Computed values

* MgSc2Fe(110) slab in P4/mmm, tetragonal, 6.6 Å film: DFT-HSE06 (remark: doubtful: it includes the strain energy of another functional's geometry) surface energy 1.73 J/m²
* Hf2WAl3 in R-3m, Sn substituting for Al, 1 in 12: DFT-PBEsol density of states within about 0.4 eV of the Fermi energy 0.619 states/eV per atom
* GeSe2 (germanium diselenide) in I-42d, tetragonal, In on the Ge site, 1 in 16: PET-OMat-S (machine-learned potential) substitution energy -0.16 eV
* InGa2P2As in Pmm2, orthorhombic, Si on the As site (next to 4 Ga), 1 in 4: DFT-r2SCAN substitution energy 1.76 eV
* delta-FeAl3Si2 in Pbcn, orthorhombic, Bi on the Si site, 1 in 8: PET-OMat-S (machine-learned potential) substitution energy 1.91 eV
* BaZnSeS in P2/m: DFT-HSE06 formation enthalpy -1.50 eV/atom
* Hf2S (dihafnium sulfide) in P-3m1, trigonal, (11-20) face, 8.5 Å film: DFT-PBEsol surface energy 1.94 J/m²
* MgNbPt2 in P4/mmm, tetragonal: PET-OMat-S (machine-learned potential) Hill shear modulus 85.11 GPa, polycrystalline Young's modulus (Hill) 216.4 GPa, elastic stiffness constant C11 290.3 GPa, elastic stiffness constant C12 70.10 GPa, elastic stiffness constant C13 118.7 GPa, elastic stiffness constant C33 226.0 GPa